Calculated properties

PdRb2H2 in I4/mmm was studied in HSE06, where its calculated least direct gap equals 2.01 eV, its density equals 3.81 g/cm³ and its energy above competing phases equals -5 meV/atom.

Within r2SCAN+rVV10, NaBe2(BO3)Cl2 in R32 is found to have an energy of formation of -2.55 eV/atom.

La4C2Cl5 in Immm was studied in r2SCAN+rVV10, where its net moment equals 0.00 μB/atom.

Co3Tl8Cl14 in Ima2 was studied in r2SCAN+U+rVV10, where its largest atomic moment equals 2.57 μB, its magnetisation equals 0.00 T and its lead of parallel spins over the best other order equals -1 meV per magnetic atom.

ordered TiBr0.5Cl1.5 in Ima2 was studied in r2SCAN+U+rVV10, where its energy of formation equals -1.76 eV/atom.

NiMnI4 in R-3m was studied in DFT (HSE06), where its band gap of the HSE06 run from which G0W0 starts equals 2.20 eV.

Within r2SCAN+U, IrNiCa2O6 in P21/c is found to have a calculated least direct gap of 0.78 eV.

UBi2O6 in P-3m1 was studied in r2SCAN, where its energy of formation equals -2.21 eV/atom.

WBr2Cl in Fddd was studied in r2SCAN+U, where its net moment equals 0.00 μB/atom.

Sc2NiAs in Fm-3m was studied in r2SCAN, where its energy of formation equals -0.68 eV/atom.

Within r2SCAN+rVV10, Y(CO3)(OH)·H2O in Cmc21 is found to have a net moment of 0.00 μB/atom.

YFeO3 in R3c was studied in r2SCAN, where its net moment equals 0.00 μB/atom.

Y2ICl2 in C2/m was studied in r2SCAN+rVV10, where its energy of formation equals -1.91 eV/atom.

Within r2SCAN, Ga4CuPt2 in P4/mmm is found to have a bulk modulus of 136 GPa.

K2CoO3 in Cmcm was studied in r2SCAN+U+rVV10, where its energy of formation equals -1.37 eV/atom.

Within HSE06, MgSiSe3 in P42/mnm is found to have a calculated band gap of 3.12 eV.

Within r2SCAN+rVV10, HfLi2Cs2Te4 in C222 is found to have a density of 4.82 g/cm³, an energy above competing phases of -14 meV/atom and a cohesive energy of 3.61 eV/atom.

FeNa2TeO6 in P-31c was studied in r2SCAN+U (remark: the magnetic order is undecided), where its largest atomic moment equals 1.85 μB, its magnetisation equals 0.20 T and its lead of parallel spins over the best other order equals 0.0 meV per magnetic atom.

Within r2SCAN+U, Na2FeO3 in Cc is found to have a net moment of 0.00 μB/atom.

Within PBE, Mn2SrSiP in P4/mmm is found to have a net moment of 0.00 μB/atom.

Co3TlTeO8 in R-3m was studied in r2SCAN+rVV10, where its density equals 5.59 g/cm³, its energy above competing phases equals 81 meV/atom and its cohesive energy equals 4.46 eV/atom.

Within r2SCAN, Sc4Hf6Ni9 in P4/m (no spin) is found to have an energy of formation of -0.36 eV/atom.

MnOF in Pmn21 was studied in r2SCAN+U, where its spin polarisation of a current along its best direction equals 0.0 %, its largest altermagnetic splitting equals 0.00 eV, its mean altermagnetic splitting equals 0.000 eV and its lead of the best altermagnetic order over the best other equals -68.0 meV per magnetic atom.

Within DD-r2SCANH with spin-orbit coupling, CdBiO2Cl in Cmcm is found to have a calculated band gap of 3.65 eV.